Simulation summary

## Mg3Al (Pm-3m)
r²SCAN+rVV10 results
volume: 20.6 Å³ per atom

## BC2N (P2221), under biaxial strain of -0.8% in the (010) plane
GW (G0W0 from PBEsol) results
calculated smallest direct gap: 3.541 eV